Simulation summary

Within LAK on r2SCAN geometries, an O atom (bonded to 3 Ga; 2.93 Å from the defect) at an O vacancy with one H 3.0 Å away (charge -1; as H on metal; the missing O was bonded to 3 Ga; the metals nearest to the vacant site are Ga at 1.0 Å, Ga at 1.8 Å, Ga at 2.5 Å, Ga at 3.0 Å and Ga at 3.2 Å) in amorphous Ga2O3 (remark: such values missed their lab check; a learned potential made the glass; metals trap two of the electrons; includes a lasting rearrangement of the glass) is found to have a ¹⁷O C_Q of 3.91 MHz. Within HSE06 on r2SCAN geometries, an O atom (bonded to 1 In and 3 Zn; 3.88 Å from the defect) (the higher in coupling of 2 such) at interstitial H (charge +1; as a hydroxyl; nearest metals Zn at 2.3 Å, Zn at 2.4 Å, Zn at 2.8 Å, Zn at 2.8 Å and Zn at 2.8 Å) in amorphous In-Zn oxide (In:Zn = 1:5) (remark: such values missed their lab check; a learned potential made the glass; the sign means little, as η is near 1) is found to have a ¹⁷O C_Q of 1.25 MHz. Within LAK on r2SCAN geometries, an O atom (bonded to 2 In and 1 Ga; 3.06 Å from the defect) at interstitial H (charge +1; as a hydroxyl; nearest metals Ga at 2.2 Å, In at 2.6 Å, In at 3.0 Å, Ga at 3.1 Å and In at 3.2 Å) in amorphous In-Ga mixed oxide with a molar In-to-Ga ratio of 3:1 (remark: such values missed their lab check; a learned potential made the glass) is found to have a ¹⁷O C_Q of 4.98 MHz. Within LAK on r2SCAN geometries, an O atom (bonded to 2 Ga and 1 Zn; 3.25 Å from the defect) at an O vacancy holding one H (charge +1; as H on metal; the missing O was bonded to 2 Ga and 1 Zn; nearest metals Ga at 1.6 Å, Zn at 2.6 Å, Ga at 2.7 Å, Ga at 2.9 Å and Ga at 3.1 Å) in amorphous phase of In-Ga-Zn-O with 1:2:1 cation stoichiometry (remark: such values missed their lab check; a learned potential made the glass) is found to have a ¹⁷O C_Q of 5.17 MHz. An O atom (bonded to 1 In, 1 Ga and 1 Zn; 2.62 Å from the defect) at an O vacancy holding one H (charge -1; as H on metal; the missing O was bonded to 1 In, 2 Ga and 1 Zn; nearest metals Ga at 1.5 Å, Zn at 1.7 Å, In at 2.4 Å, Ga at 2.5 Å and Ga at 2.9 Å) in amorphous InGaZnO4 was studied in HSE06 on r2SCAN geometries (remark: such values missed their lab check; a learned potential made the glass; it may ionize in a larger cell; metals trap two of the electrons, and in HSE06 such forms are almost never as stable as charge +1), where its ¹⁷O C_Q equals 5.61 MHz. An O atom (bonded to 2 Ga and 2 Zn; 2.81 Å from the defect) at an O vacancy holding one H (charge +1; as H on metal; the missing O was bonded to 2 Ga and 1 Zn; nearest metals Ga at 1.9 Å, Ga at 1.9 Å, Zn at 2.3 Å, Zn at 3.6 Å and Zn at 3.7 Å) in amorphous In-Ga-Zn oxide (In:Ga:Zn = 1:4:1) was studied in r²SCAN (remark: such values missed their lab check; a learned potential made the glass), where its ¹⁷O C_Q equals 2.73 MHz and its ηQ equals 0.65. An O atom (bonded to 4 Zn; 2.87 Å from the defect) at interstitial H (charge -1; as a hydroxyl; nearest metals Zn at 2.5 Å, Zn at 2.6 Å, Ga at 2.7 Å, Zn at 2.7 Å and Ga at 2.7 Å) in amorphous Ga-Zn oxide (Ga:Zn = 1:2) was studied in r²SCAN (remark: such values missed their lab check; a learned potential made the glass; metals trap two of the electrons, and in HSE06 such forms are almost never as stable as charge +1; includes a lasting rearrangement of the glass), where its ¹⁷O C_Q equals -2.10 MHz and its ηQ equals 0.56. Within LAK on r2SCAN geometries, an O atom (bonded to 1 In and 2 Ga; 3.91 Å from the defect) at an O vacancy (charge 0; the missing O was bonded to 1 In and 2 Ga; nearest metals Ga at 1.5 Å, In at 1.8 Å, Ga at 2.3 Å, Ga at 3.2 Å and Ga at 3.4 Å) in amorphous In-Ga mixed oxide with a molar In-to-Ga ratio of 1:5 (remark: such values missed their lab check; a learned potential made the glass) is found to have a ¹⁷O C_Q of 5.51 MHz. Within r²SCAN, an O atom (bonded to 1 Ga and 3 Zn; 2.89 Å from the defect) at an O vacancy holding one H (charge +1; as H on metal; the missing O was bonded to 5 Zn; nearest metals Zn at 2.1 Å, Zn at 2.1 Å, Zn at 2.4 Å, Zn at 2.4 Å and Zn at 2.8 Å) in amorphous Ga-Zn mixed oxide with a molar Ga-to-Zn ratio of 1:5 (remark: such values missed their lab check; a learned potential made the glass) is found to have a ¹⁷O C_Q of -3.90 MHz and a ηQ of 0.22. Within r²SCAN, an O atom (bonded to 1 In and 2 Zn; 3.66 Å from the defect) at an O vacancy holding one H (charge +1; as H on metal; the missing O was bonded to 2 In, 1 Ga and 1 Zn; nearest metals Ga at 1.9 Å, In at 2.3 Å, Zn at 2.5 Å, In at 2.7 Å and In at 3.9 Å) in amorphous In-Ga-Zn oxide (In:Ga:Zn = 4:1:1) (remark: such values missed their lab check; a learned potential made the glass) is found to have a ¹⁷O C_Q of 5.22 MHz and a ηQ of 0.28. An O atom (bonded to 1 Ga and 3 Zn at 1.86 to 2.03 Å) in amorphous In-Ga-Zn oxide (In:Ga:Zn = 1:3:6) (defect-free, quenched sample 6) was studied in HSE06 on r2SCAN geometries (remark: such values missed their lab check; a learned potential made the glass), where its ¹⁷O C_Q equals 3.06 MHz. An O atom (bonded to 1 In and 3 Zn; to 1 In and 2 Zn without the defect; 3.22 Å from the defect) at interstitial H (charge -1; as H on metal; nearest metals Zn at 1.6 Å, Zn at 1.8 Å, Zn at 2.9 Å, In at 2.9 Å and In at 3.1 Å) in amorphous In-Zn oxide (In:Zn = 2:1) was studied in r²SCAN (remark: such values missed their lab check; a learned potential made the glass; usually not the lowest form at this charge), where its ¹⁷O C_Q equals 2.26 MHz and its ηQ equals 0.86. Within LAK on r2SCAN geometries, an O atom (bonded to 3 Ga; 3.74 Å from the defect) at interstitial H (charge -1; as a hydroxyl; nearest metals Ga at 2.6 Å, Ga at 2.6 Å, Ga at 2.8 Å, Ga at 3.4 Å and Zn at 3.4 Å) in amorphous phase of In-Ga-Zn-O with 2:3:1 cation stoichiometry (remark: such values missed their lab check; a learned potential made the glass; it may ionize in a larger cell; metals trap two of the electrons, and in HSE06 such forms are almost never as stable as charge +1) is found to have a ¹⁷O C_Q of 5.41 MHz. Within r²SCAN, an O atom (bonded to 3 In and 1 Zn; 1.93 Å from the defect) at interstitial H (charge -1; as a hydroxyl; nearest metals In at 2.5 Å, In at 2.6 Å, Zn at 2.6 Å, Zn at 2.7 Å and Zn at 2.7 Å) in amorphous In-Ga-Zn oxide (In:Ga:Zn = 3:1:2) (remark: such values missed their lab check; a learned potential made the glass; metals trap two of the electrons, and in HSE06 such forms are almost never as stable as charge +1; includes a lasting rearrangement of the glass) is found to have a ¹⁷O C_Q of -2.23 MHz and a ηQ of 0.73. An O atom (bonded to 3 In and 1 Ga; 2.90 Å from the defect) at an O vacancy holding two H (charge 0; as two H on metals; the missing O was bonded to 1 In and 2 Ga; nearest metals Ga at 2.0 Å, Ga at 2.1 Å, In at 2.4 Å, In at 2.9 Å and Ga at 3.6 Å) in amorphous In-Ga oxide (In:Ga = 2:1) was studied in r²SCAN (remark: such values missed their lab check; a learned potential made the glass; the sign means little, as η is near 1), where its ¹⁷O C_Q equals 3.34 MHz and its ηQ equals 0.90. An O atom (bonded to 2 Ga and 1 Zn; 3.89 Å from the defect) at an O vacancy (charge 0; the missing O was bonded to 2 Ga and 1 Zn; nearest metals Ga at 1.5 Å, Ga at 1.7 Å, Zn at 2.6 Å, Zn at 3.2 Å and Ga at 3.6 Å) in amorphous Ga-Zn mixed oxide with a molar Ga-to-Zn ratio of 2:1 was studied in r²SCAN (remark: such values missed their lab check; a learned potential made the glass), where its ¹⁷O C_Q equals 5.21 MHz and its ηQ equals 0.20. Within LAK on r2SCAN geometries, an O atom (bonded to 1 In and 2 Ga; 2.78 Å from the defect) at an O vacancy holding two H (charge +2; as one H on metal and a hydroxyl; the missing O was bonded to 2 In and 1 Ga; nearest metals In at 2.0 Å, In at 2.1 Å, Ga at 2.8 Å, Ga at 3.0 Å and Ga at 3.4 Å) in amorphous phase of In-Ga-Zn-O with 3:2:1 cation stoichiometry (remark: such values missed their lab check; a learned potential made the glass) is found to have a ¹⁷O C_Q of 4.78 MHz. Within LAK on r2SCAN geometries, an O atom (bonded to 3 In and 1 Zn; 3.84 Å from the defect) at interstitial H (charge +1; as a hydroxyl; nearest metals Ga at 2.4 Å, In at 2.6 Å, Zn at 2.9 Å, In at 3.1 Å and In at 3.2 Å) in amorphous phase of In-Ga-Zn-O with 5:1:6 cation stoichiometry (remark: such values missed their lab check; a learned potential made the glass) is found to have a ¹⁷O C_Q of -2.92 MHz. Within r²SCAN, an O atom (bonded to 1 In and 2 Ga at 1.88 to 2.09 Å) in amorphous In-Ga oxide (In:Ga = 1:1) (defect-free, quenched sample 5) (remark: such values missed their lab check; a learned potential made the glass) is found to have a ¹⁷O C_Q of 4.60 MHz and a ηQ of 0.09. An O atom (bonded to 2 In, 1 Ga and 1 Zn at 1.84 to 2.30 Å) in amorphous phase of In-Ga-Zn-O with 2:1:3 cation stoichiometry (quenched structure 7, no defects) was studied in r²SCAN (remark: such values missed their lab check; a learned potential made the glass), where its ¹⁷O C_Q equals 2.10 MHz and its ηQ equals 0.88. An O atom (bonded to 3 In and 1 Ga; 3.74 Å from the defect) at interstitial H (charge -1; as H on metal; nearest metals Ga at 1.5 Å, Ga at 1.9 Å, Ga at 2.8 Å, In at 3.0 Å and Ga at 3.1 Å) in amorphous In-Ga mixed oxide with a molar In-to-Ga ratio of 1:2 was studied in HSE06 on r2SCAN geometries (remark: such values missed their lab check; a learned potential made the glass; usually not the lowest form at this charge), where its ¹⁷O C_Q equals 1.42 MHz. Within HSE06 on r2SCAN geometries, an O atom (bonded to 1 In, 1 Ga and 1 Zn; 3.53 Å from the defect) at an O vacancy (charge +2; the missing O was bonded to 4 In; nearest metals In at 2.3 Å, In at 2.4 Å, In at 2.4 Å, Zn at 2.8 Å and In at 3.3 Å) in amorphous phase of In-Ga-Zn-O with 1:1:2 cation stoichiometry (remark: such values missed their lab check; a learned potential made the glass; includes a lasting rearrangement of the glass) is found to have a ¹⁷O C_Q of 4.62 MHz. Within LAK on r2SCAN geometries, an O atom (bonded to 2 Ga and 1 Zn; 3.82 Å from the defect) at an O vacancy (charge 0; the missing O was bonded to 1 In, 2 Ga and 1 Zn; nearest metals In at 1.6 Å, Ga at 2.0 Å, Zn at 2.1 Å, Ga at 2.2 Å and Zn at 3.6 Å) in amorphous In-Ga-Zn oxide (In:Ga:Zn = 1:3:2) (remark: such values missed their lab check; a learned potential made the glass) is found to have a ¹⁷O C_Q of 5.71 MHz. An O atom (bonded to 1 Ga and 3 Zn; 2.97 Å from the defect) at interstitial H (charge -1; as H on metal; nearest metals Zn at 1.6 Å, Zn at 1.8 Å, Ga at 2.8 Å, Zn at 2.9 Å and Zn at 2.9 Å) in amorphous Ga-Zn mixed oxide with a molar Ga-to-Zn ratio of 1:1 was studied in r²SCAN (remark: such values missed their lab check; a learned potential made the glass; usually not the lowest form at this charge), where its ¹⁷O C_Q equals -2.95 MHz and its ηQ equals 0.53. An O atom (bonded to 3 In and 1 Zn; 2.51 Å from the defect) at an O vacancy holding one H (charge -1; as H on metal; the missing O was bonded to 3 In and 1 Zn; nearest metals In at 2.0 Å, Zn at 2.2 Å, In at 2.3 Å, In at 2.3 Å and Ga at 3.0 Å) in amorphous In-Ga-Zn oxide (In:Ga:Zn = 3:1:1) was studied in LAK on r2SCAN geometries (remark: such values missed their lab check; a learned potential made the glass; it may ionize in a larger cell; metals trap two of the electrons, and in HSE06 such forms are almost never as stable as charge +1; includes a lasting rearrangement of the glass), where its ¹⁷O C_Q equals -2.60 MHz. Within LAK on r2SCAN geometries, an O atom (neighbours Ga at 1.87 Å (which has 4 O), Ga at 1.92 Å (4 O), Ga at 1.92 Å (4 O); 2.08 Å from the defect) at an O vacancy (charge +2; the missing O was bonded to 4 Ga; nearest metals Ga at 2.0 Å, Ga at 2.1 Å, Ga at 2.3 Å, Ga at 2.4 Å and Ga at 3.6 Å) in amorphous Ga-Zn mixed oxide with a molar Ga-to-Zn ratio of 5:1 (remark: such values missed their lab check; a learned potential made the glass) is found to have a ¹⁷O C_Q of 7.04 MHz and a ηQ of 0.18. Within LAK on r2SCAN geometries, an O atom (bonded to 1 In and 3 Zn; 3.44 Å from the defect) at an O vacancy holding one H (charge +1; as H on metal; the missing O was bonded to 4 Zn; nearest metals Zn at 1.9 Å, Zn at 2.0 Å, Zn at 2.0 Å, Zn at 3.0 Å and Zn at 3.5 Å) in amorphous In-Zn mixed oxide with a molar In-to-Zn ratio of 1:3 (remark: such values missed their lab check; a learned potential made the glass) is found to have a ¹⁷O C_Q of 1.43 MHz. An O atom (bonded to 4 In; 3.14 Å from the defect) at an O vacancy with one H 2.1 Å away (charge -1; as H on metal; the missing O was bonded to 3 In; the metals nearest to the vacant site are In at 1.6 Å, In at 1.8 Å, In at 2.1 Å, In at 3.6 Å and In at 3.8 Å) in amorphous In2O3 was studied in HSE06 on r2SCAN geometries (remark: such values missed their lab check; a learned potential made the glass; it may ionize in a larger cell; metals trap two of the electrons, and in HSE06 such forms are almost never as stable as charge +1), where its ¹⁷O C_Q equals -3.67 MHz. Within r²SCAN, an O atom (bonded to 3 In and 1 Zn; 2.92 Å from the defect) at an O vacancy with one H 4.6 Å away (charge -1; as H on metal; the missing O was bonded to 3 In and 1 Zn; the metals nearest to the vacant site are In at 1.7 Å, In at 2.3 Å, In at 2.5 Å, In at 2.5 Å and Zn at 3.5 Å) in amorphous In-Zn mixed oxide with a molar In-to-Zn ratio of 1:1 (remark: such values missed their lab check; a learned potential made the glass; it may ionize in a larger cell; metals trap two of the electrons, and in HSE06 such forms are almost never as stable as charge +1; the sign means little, as η is near 1) is found to have a ¹⁷O C_Q of -2.68 MHz and a ηQ of 0.98. Within r²SCAN, an O atom (bonded to 4 In; 3.86 Å from the defect) at two interstitial H from a split H2 (charge 0; as one H on metal and a hydroxyl; the metals nearest to either H are In at 1.8 Å, Zn at 2.3 Å, In at 2.6 Å, In at 2.8 Å and In at 3.2 Å) in amorphous In-Zn mixed oxide with a molar In-to-Zn ratio of 5:1 (remark: such values missed their lab check; a learned potential made the glass) is found to have a ¹⁷O C_Q of -1.51 MHz and a ηQ of 0.74. An O atom (bonded to 3 In and 1 Ga; 2.81 Å from the defect) at an O vacancy holding one H (charge -1; as H on metal; the missing O was bonded to 2 In and 1 Ga; nearest metals Ga at 1.6 Å, In at 1.6 Å, In at 2.8 Å, Ga at 3.2 Å and Zn at 3.5 Å) in amorphous phase of In-Ga-Zn-O with 2:1:2 cation stoichiometry was studied in HSE06 on r2SCAN geometries (remark: such values missed their lab check; a learned potential made the glass; it may ionize in a larger cell; metals trap two of the electrons, and in HSE06 such forms are almost never as stable as charge +1), where its ¹⁷O C_Q equals 1.87 MHz. Within HSE06 on r2SCAN geometries, an O atom (bonded to 2 In and 2 Zn; 3.28 Å from the defect) at an O vacancy (charge +2; the missing O was bonded to 2 In and 1 Ga; nearest metals In at 1.4 Å, In at 2.5 Å, Zn at 2.9 Å, Ga at 3.0 Å and Zn at 3.3 Å) in amorphous phase of In-Ga-Zn-O with 5:1:3 cation stoichiometry (remark: such values missed their lab check; a learned potential made the glass; includes a lasting rearrangement of the glass) is found to have a ¹⁷O C_Q of -2.42 MHz.